Computed values

formula	system	theory	remark	result
dissociation of adsorbed AlH$_3$ into adsorbed AlH$_2$ and H on the Al/Ir-terminated IrAl(110) surface	-	optB88-vdW//rev-vdW-DF2	the same calculation in rev-vdW-DF2 missed its lab check	E$_a$,app (from the gas-phase reactant) -3.37 eV
m-zirconia	$\mathrm{C_{O}}$–$\mathrm{V_{O}}$ complex, charge 0, on the O site with 3 Zr at 2.05 to 2.16 Å and the O site with 4 Zr at 2.15 to 2.27 Å, atom: C with 4 Zr at 2.09 to 2.26 Å and 1 O at 2.71 Å, part of the defect	HSE06 ΔSCF on r²SCAN geometries	such values missed their lab check	C 1s XPS chemical shift vs. interstitial C (q = +4) -11.63 eV
Σ19 (532)[-111] symmetric tilt grain boundary in rock-salt MgO	-	r2SCAN meta-GGA	-	radius of the largest sphere that contains no nucleus 2.16 Å
bare Cu(111)	reaction Hf(MeCp)2Me(OMe) → Hf(MeCp)2(OMe)* + Me* (Hf(MeCp)2Me(OMe) = methoxo(methyl)bis(methylcyclopentadienyl)hafnium) at a full inhibitor layer of acetylacetone (enol) (bound by Hacac → C5H7O2* + ½ H2; 2.7 per nm²), less one molecule per cell,, 1.48 nm² cell	optB88-vdW//r²SCAN+rVV10	not checked against measurements; a lower path may exist; from a constrained structure, not a true saddle; the inhibitors move aside, over an unknown barrier	saddle-point energy relative to the isolated reactants 0.34 eV; activation barrier from the adsorbed state 1.68 eV; E$_{TS}$(inhibited) − E$_{TS}$(uninhibited), each at its best site 0.74 eV